Computed values

a-Al2O3/a-InGa3Zn2O8 interface with a nearby oxygen vacancy, 5.2 Å from interface 1 on the amorphous Al2O3 side | TASK (remark: one site in one model; one charge is only metastable; the same calculation in HSE06 missed its lab check) | transition level above valence band of amorphous InGa3Zn2O8 (+1/0) 3.14 eV
V_O + H near the interface of a-HfO2 on a-InGa3Zn2O8, 0.2 Å from interface 1 on the amorphous HfO2 side | r2SCAN (remark: one site in one model; one charge is only metastable; the passivant doesn't stay bonded at the defect; its depth differs with its charge; the same calculation in HSE06 missed its lab check) | transition level above valence band of amorphous InGa3Zn2O8 (+3/+1) 2.81 eV